{"compound": "amorphous InGaZnO4", "system": "mean spectrum of 8 random O atoms, defect-free, quenched sample 4, 1 eV broadening, energy scale calibrated to ZnO's measured peak", "method": "r2SCAN with half a core hole", "remark": "such values missed their lab check; a learned potential made the glass", "oxygen K-edge photoabsorption onset (defined by σ reaching 0.25 Mb) [eV]": 531.97, "O K-edge XAS intensity-weighted average energy (IWAE, 528–548 eV) [eV]": 538.88, "X-ray absorption peak energy Ep (O K edge, 1st of 2 peaks) [eV]": 534.6, "O K-edge NEXAFS peak energy (2nd peak out of 2) [eV]": 537.0}
{"compound": "Cl substituting for Co at the coincidence interface of B20 CoSi(001) with Ta-terminated WC-type TaN(0001)", "system": "one solute atom per 1.54 nm², matched at 8:21 surface cells, rotated by 0°, TaN strained by -0.5% and -1.5%", "method": "DFT (PBEsol)", "remark": "the same calculation in r2SCAN missed its lab check; an idealized interface, with no sites tried inside the TaN; the interface was relaxed in a higher electronic state; the conductor would break within itself first", "Rice-Wang change in work of separation per solute atom, solute on the CoSi fracture surface (negative if embrittling) [eV]": -4.15}